DFT results

Q: What does HSE06 give for the (110) surface of Ga7Al3 (C2/m) (7.7 Å film)?
A: The electron work function is 4.43 eV.

Q: What does PBEsol give for tetragonal PtNi₂ (001) (I4₁/amd) (11.0-Å-thick slab)?
A: The electron work function is 5.40 eV.

Task: estimate the HSE06 result for a (101̄1)-oriented slab of LaZn₂As₂ (approximately 10 Å thick, indexed in the unit cell of the ordered structure).
Answer: electron work function 3.25 eV

Q: What does optB88-vdW give for orthorhombic Y₃Pt₂PdIn₂Sn (010) (Amm2) (6.6-Å-thick slab)?
A: The electron work function is 3.09 eV.

Task: estimate the r2SCAN+SOC result for the (001) surface of TiNbSb (P4/nmm) (17.6 Å film).
Answer: electron work function 3.78 eV

Q: What does HSE06 give for tetragonal ZrPd₂Ag (110) (P4/mmm) (7.3-Å-thick slab) (remark: doubtful)?
A: The electron work function is 4.28 eV.

Q: What does PBEsol give for the (11-20) surface of MoMnGaC (P-3m1) (5.9 Å film)?
A: The electron work function is 4.15 eV.

Task: estimate the optB88-vdW result for tetragonal Hf₃Ge₂ (101) (P4/mbm) (8.1-Å-thick slab).
Answer: electron work function 3.98 eV

Task: estimate the HSE03 result for a (112̄0)-oriented slab of LaIrZn (roughly 11 Å in thickness, outermost Ir sites occupied by Co) (remark: doubtful: this k-mesh is coarse for a metal).
Answer: electron work function 3.13 eV

Q: What does HSE06 give for a (100)-oriented slab of Mg₂LaZn₂ (thickness t ≈ 9 Å (ordered-cell indices), Y substitution at the outermost La sites)?
A: The electron work function is 3.48 eV.

Q: What does r2SCAN give for the (100) surface of BaCuGe3 (I4mm) (6.8 Å film)?
A: The electron work function is 3.69 eV.

Q: What does PBEsol give for tetragonal MgPd₅Ag₄ (110) (P4/mmm) (4.5-Å-thick slab)?
A: The electron work function is 4.83 eV.

Q: What does optB88-vdW give for the (110) surface of Ca5Au4Ge (P4/mmm) (10.0 Å film)?
A: The electron work function is 3.25 eV.

Q: What does PBEsol give for monoclinic Y₃Cu₄Zn₂ (010) (C2/m) (4.3-Å-thick slab)?
A: The electron work function is 2.93 eV.

Task: estimate the HISS+SOC result for a (11-20) film of MgIr2Zn6 (about 7 Å thick ({10-10} on the underlying hexagonal axes), with Cd for the outermost Zn).
Answer: electron work function 4.11 eV

Task: estimate the r2SCAN+rVV10 result for cubic TiNiCuAl (110) (F4̄3m) (8.3-Å-thick slab).
Answer: electron work function 4.45 eV